ωB97M-V//ωB97X-D3(BJ) run on unimolecular decomposition of the free IrClBr cation to Cl + IrBr⁺ (remark: not checked against measurements; a ground state's spin is unsure) finished: E_diss at 0 K = 2.87 eV
ωB97M-V//ωB97X-D3(BJ) run on gas-phase reaction SiCl2Br⁻ → SiCl2 + Br⁻ (remark: not checked against measurements) finished: E_diss at 0 K = 1.80 eV